First-principles data

According to ωB97M-V//r2SCAN+rVV10, aniline adsorbed on a-HfO2 with a surface OH coverage of 6.7 per nm² (1.19 nm² periodic slab model) (remark: not checked against measurements; one patch of a glass that a learned potential made) has a molecular adsorption energy (negative if bound) of -1.50 eV.